When CoFe2CrO6 (R3) is calculated with r²SCAN+U, the energy above competing phases is 52 meV/atom.

When GeSiH6Br2 (Pc) is calculated with r²SCAN+D4, the energy above competing phases is 50 meV/atom.

We ran r²SCAN+D4 on Si2H4Cl3 (P1) and found that its energy above competing phases is 126 meV/atom.

We ran r²SCAN+rVV10 on Li5CdSnSb (R3m) and found that its energy above competing phases is 27 meV/atom.

We ran r²SCAN on NiMnSbO6 (P42nm) and found that its energy above competing phases is 48 meV/atom and its states at Fermi level is 0.09 per eV per atom.

When As2O3 (Fdd2) is calculated with r²SCAN+rVV10, the energy above competing phases is 21 meV/atom.

We ran r²SCAN on CoMnVN3 (Cm) and found that its energy above competing phases is 79 meV/atom.

We ran r²SCAN on FeNiAl2 (Fm-3m) and found that its energy above competing phases is 36 meV/atom and its states at Fermi level is 0.31 per eV per atom.

When KRuO3 (P63/mmc) is calculated with r²SCAN, the energy above competing phases is -2 meV/atom.

We ran r²SCAN on Sm2V2O3S2 (I4/mmm) and found that its energy above competing phases is 67 meV/atom.

We ran r²SCAN+rVV10 on Mn3ScO5H (P-3m1) and found that its energy above competing phases is 29 meV/atom.

We ran r²SCAN on CsCr5Se8 (C2/m) and found that its energy above competing phases is 37 meV/atom.

We ran r²SCAN on Co3Pt (Pm-3m) and found that its energy above competing phases is 33 meV/atom and its states at Fermi level is 0.61 per eV per atom.

When SrSO4·H2O (P32) is calculated with r²SCAN+rVV10, the energy above competing phases is 13 meV/atom.

We ran r²SCAN+rVV10 on CdMn4Se5 (I-4) and found that its energy above competing phases is 23 meV/atom.

We ran r²SCAN on RbKBi2O4 (C2) and found that its energy above competing phases is 6 meV/atom.